## bare Mo(110) slab, surface Mo atom (bonded to 10 Mo, and to 2 F of the adsorbate; 0.1 Å above the adsorbate-free surface's top heavy atom) beside reacted hexafluorobutadiene (split into C4F4 (on Mo) and 2 × F (on Mo)), surface concentration Γ = 0.89 nm⁻²
PBEsol ΔSCF on r²SCAN+rVV10 geometries results
remark: its lab check passed, but had no case like this; other products may be lower
Mo 3d5/2 core-level binding energy relative to EF (calibrated against one experimental peak): 228.05 eV
XPS chemical shift of Mo 3d5/2 from the substrate component: 0.15 eV